Computed values

| compound | system | theory | mean qB(Al) [e] | mean qB(Mg) [e] | mean qB(Si) [e] | mean qB(N) [e] |
|---|---|---|---|---|---|---|
| AlN:Mg,Si (8.33 and 8.33 cat%, respectively), layered hexagonal structure with the layers fixed flat | -1% biaxial strain relative to the wurtzite phase's (0001) plane, one Al40Mg4Si4N48 SQS cell | r2SCAN+rVV10 | 2.53 | 1.69 | 3.19 | -2.51 |